Calculated properties

HSE06 hybrid DFT predicts that a complex of C substituting for N and C substituting for N (C_N–C_N) in wurtzite aluminum nitride (charge +3, spin 1/2, about Cs symmetry, nucleus: Al with 3 N at 1.81 to 2.19 Å, 2 C at 1.93 to 2.24 Å and 2 Al at 2.61 Å, 2.24 Å from the atom with the most spin) (remark: the isotropic part lacks core polarization) has an aluminum-27 A-tensor principal value closest to zero of 130 MHz, an intermediate-magnitude principal value of the ²⁷Al hyperfine tensor of 131 MHz and a ²⁷Al principal hyperfine constant Aii (largest in magnitude) of 176 MHz.